First-principles data

Cs₂KLi₃O₁₂Se₃ [Imm2] was studied in GGA-PBEsol (remark: doubtful: the cell and its end members may not have kept one structure), where its energy of mixing from CsLiSeO4 and KLiSeO4 in the F-43m structure equals -1.651 meV/atom.